Calculated properties

Mn4TaTi [C2/m] | DFT-PBE | net spin moment 0.00 μ_B/atom